First-principles data

HSE gives GeSiAs2 (space group Cm) (carriers: holes) a hole mass in HSE06, in the lightest direction of 0.22 mₑ, a hole mass in HSE06, in the heaviest direction of 12.19 mₑ, an assured density-of-states mass of the holes in HSE06 of 1.47 mₑ, a complexity factor of the holes in HSE06 of 6.1, an assured complexity factor of the holes in HSE06 of 5.4 and a least vertical distance from the holes' band to the next, near its edge, in HSE06 of 0.37 eV.